| Compound | Space group | Case | Theory | Remark | log₁₀ solubility of Ar (Ar/host atomic ratio) at 100 °C | log₁₀ solubility of Ar (Ar/host atomic ratio) at 400 °C | log₁₀ solubility of Ar (Ar/host atomic ratio) at 800 °C |
|---|---|---|---|---|---|---|---|
| Ta | Im-3m | Ar trapped at a vacancy, vacancies in equilibrium, under 1 bar of Ar, if no compound forms | DFT (r2SCAN) | not checked against measurements | -104.2 | -60.2 | -39.8 |